Experiment gives KMnF3 (Pm-3m) an ordered moment of 5.1 μB (perovskite, for Mn, neutron diffraction). According to HSEsol, cubic perovskite potassium manganese trifluoride has a largest local magnetic moment (spin contribution) of 4.595 μB.

According to HSE06, a free-standing 2D crystal of VPBr (+1% in-plane biaxial strain) (remark: doubtful: a missing or small moment may come from starting with too little spin, or none) has a largest local magnetic moment (spin contribution) of 0.031 μB.

Experimentally, unstrained MnAl2O4 (spinel, Fd-3m) has an ordered moment of 3.3 μB (for Mn, neutron diffraction). At the SCAN level, manganese aluminum oxide (Fd-3m) (in the unit cell of MnV2O4) shows a largest local magnetic moment (spin contribution) of 4.513 μB.

According to r2SCAN, Cs5RbMn2O5 (cesium rubidium manganese oxide) (Cm) has a largest local magnetic moment (spin contribution) of 4.250 μB.

According to PBE+U, K14Fe2O9 (P1) has a largest local magnetic moment (spin contribution) of 4.150 μB.

According to PBE, G-phase Ni16Ti6Si7 has a largest local magnetic moment (spin contribution) of 0.000 μB.

According to PBE+U, Na3Fe2F7 (sodium iron fluoride) (I4/mmm) has a largest local magnetic moment (spin contribution) of 3.760 μB.

At the PBEsol level, Na4CuPdF8 (sodium copper palladium fluoride) (P-1) shows a largest local magnetic moment (spin contribution) of 0.696 μB.